[HSE06 hybrid DFT] Ta3CN2 in Amm2, no. 38: volume = 12 Å³/atom
[HSE12s] LiMoOsIn in F-43m, no. 216 (remark: without LO-TO splitting): top optical phonon = 431 cm-1